At the ωB97X-D3(BJ) level, the gas-phase reaction Ti(NH2)Cl3 + NH3 → Ti(NH2)2Cl2 + HCl shows a singlet TS entropy relative to isolated reactants (T = 298 K, p = 1 bar) of -161.2 J/(mol K) and a ZPE contribution to ΔH‡ relative to the separated reactants on the singlet surface of -6.2 kJ mol⁻¹. According to ωB97X-D3(BJ), the gas-phase reaction SiCl4 + HBr → SiBrCl3 + HCl has a singlet TS entropy relative to isolated reactants (T = 298 K, p = 1 bar) of -130.1 J/(mol K) and a ZPE contribution to ΔH‡ relative to the separated reactants on the singlet surface of -0.8 kJ mol⁻¹. At the ωB97X-D3(BJ) level, the gas-phase reaction Ru(OH)Cl3 + H2O → Ru(OH)2Cl2 + HCl shows a singlet TS entropy relative to isolated reactants (T = 298 K, p = 1 bar) of -158.9 J/(mol K) and a ZPE contribution to ΔH‡ relative to the separated reactants on the singlet surface of -1.7 kJ mol⁻¹. At the ωB97X-D3(BJ) level, the gas-phase protolysis Pt(CH3)3Cp + PH3 → Pt(CH3)2(PH2)Cp + CH4 shows a singlet TS entropy relative to isolated reactants (T = 298 K, p = 1 bar) of -159.0 J/(mol K) and a ZPE contribution to ΔH‡ relative to the separated reactants on the singlet surface of 0.0 kJ mol⁻¹.